Calculated properties

Formula; Space group; Case; Method; Result
Sn knocked out of GaSb at +2.5% strain; -; -; VASP (LDA); "activation energy for return 0.416 eV; pair relaxation volume -4.45 Å3"
Zn knocked out of GaP at −2% strain; -; -; PBEsol with the dimer method; activation energy for return 0.324 eV
AuIn2; Fm-3m; (331) surface; r²SCAN+rVV10; work function Φ 4.30 eV
potassium trichloride; Pnnm; -; r²SCAN+rVV10; E_compound − E_competing phases 19 meV/atom
BaIn3Y2; P4/mmm; (110) facet; DFT-PBE; surface energy per unit area 0.65 J/m^2
wadsleyite (dimagnesium silicate); Imma; -; DFT-r2SCAN; magnetization M 0.00 μB/atom
HfTl; P-3m1; -; DFT-r2SCAN; ΔH_f 0.09 eV per atom
Ba2Pt2H; Immm; (001) surface; DFT-r2SCAN; surface energy per unit area 0.23 J/m^2
BaSSe; Cc; -; DFT-HSE06; calculated electronic band gap 2.14 eV
SrPdAs; P63/mmc; -; DFT-r2SCAN; ΔH_f -1.08 eV per atom
vacancy-ordered double perovskite cesium chlorostannate; Fm-3m; -; mBJ; calculated difference between the lowest direct gap and the fundamental band gap in mBJ 0.00 eV
Ca2MgSi2O7; P-421m; (101) surface; DFT-r2SCAN; surface energy per unit area 1.01 J/m^2
HPd4Y4; Cm; non-spin-polarized; DFT-r2SCAN; "ρ_calc 7.26 g/cc; E_coh per atom 4.78 eV per atom; DOS at the Fermi level 0.548 per eV per atom"
PaOsSi3; I4mm; -; DFT-r2SCAN; "largest atomic magnetic moment 0.51 μB; μ_0M_s 0.00 T; Fermi-level spin polarization magnitude 0.0 %; E(lowest non-FM order) − E(FM) -12 meV per magnetic atom"
B2Co2Er; I4/mmm; -; DFT-r2SCAN; volume 11.4 Å3/atom
antiperovskite Ca3SnO; Pm-3m; -; DFT-PBE; magnetization M 0.00 μB/atom